First-principles data

Ge2 S8 Si1 Sn1 in P-4, tetragonal
functional: TASK
remark: doubtful
reciprocal of the direction-averaged inverse hole effective mass: 1.614 m0

RbNa2NbO4 in I-42m
functional: TASK
remark: doubtful
reciprocal of the direction-averaged inverse hole effective mass: 4.585 m0

Cr1 Mg1 O4 in P21/c, monoclinic
functional: DFT (r2SCAN)
remark: doubtful
reciprocal of the direction-averaged inverse hole effective mass: 3.056 m0

LaAuS3 in P21/m
functional: optB88-vdW
reciprocal of the direction-averaged inverse hole effective mass: 1.136 m0

Sc2SnS4 in C2/m
functional: HISS
reciprocal of the direction-averaged inverse hole effective mass: 0.404 m0

Ca1 S1 Se1 Zn1 in P-4m2, tetragonal
functional: N12
remark: doubtful
reciprocal of the direction-averaged inverse hole effective mass: 1.477 m0

Sr2YBiO6 in C2/m
functional: r2SCAN+D3(BJ)
remark: doubtful
reciprocal of the direction-averaged inverse hole effective mass: 1.671 m0

Cd6S4TeSe in Cm
functional: DFT (r2SCAN)
reciprocal of the direction-averaged inverse hole effective mass: 0.371 m0
max. Γ phonon freq. (computed cell): 283.4 1/cm
mixing enthalpy with respect to Cmc21 Cd3S2Se and Cmc21 Cd3S2Te: 2.601 meV per atom

Sn3S5Se in R3
functional: rVV10
reciprocal of the direction-averaged inverse hole effective mass: 0.676 m0
polycrystalline shear modulus in the Voigt-Reuss-Hill approximation: 19.95 GPa
polycrystalline Young's modulus (Hill): 50.51 GPa
c11: 110.3 GPa
c12: 32.02 GPa

Al4 Pt4 Ta1 V3 in P-43m, cubic
functional: HISS
reciprocal of the direction-averaged inverse hole effective mass: 0.371 m0
mixing enthalpy with respect to F-43m TaPtAl and F-43m VPtAl: 15.16 meV per atom

Al4 As1 Ga1 Sb4 in Imm2, orthorhombic
functional: vdW-DF-cx
reciprocal of the direction-averaged inverse hole effective mass: 0.154 m0

Pb1 S2 Zn1 in Pmn21, orthorhombic
functional: vdW-DF-cx
reciprocal of the direction-averaged inverse hole effective mass: 0.347 m0